Simulation summary

With ωB97X-D3(BJ), we obtain for gaseous Rh(hfac)(CO)⁺ (doublet, cation of: carbonyl(hexafluoroacetylacetonato)rhodium) a shortest distance from the central rhodium atom to a ligand oxygen atom of 1.941 Å, a longest center-to-ligand Rh–O distance of 1.952 Å, a r(Rh-C) (center to ligand) of 2.003 Å, a narrowest C–Rh–O angle of 88 °, a maximum C-Rh-O angle of 178 ° and an angle between two Rh–O bonds of 94 °. With ωB97X-D3(BJ), we obtain for gaseous Rh(acac)(CO)⁻ (doublet, anion of: (acetylacetonato)(carbonyl)rhodium) a shortest distance from the central rhodium atom to a ligand oxygen atom of 2.161 Å, a longest center-to-ligand Rh–O distance of 2.330 Å, a r(Rh-C) (center to ligand) of 1.792 Å, a narrowest C–Rh–O angle of 107 °, a maximum C-Rh-O angle of 171 ° and an angle between two Rh–O bonds of 83 °.